DFT results

Ni(cyclo[C(CHCH3)CHCHCHCH]) adsorbed on Ni-terminated δ-Ni2Si(100) (axes b < a < c) precovered with 15.3 Si per nm², 1.05 nm² cell; rev-vdW-DF2; shortest bond from adsorbate Ni to surface Si 2.25 Å; shortest bond from adsorbate C to surface Si 1.97 Å; longest C-C bond length within the adsorbate 1.54 Å; longest Ni-C bond length within the adsorbate 2.28 Å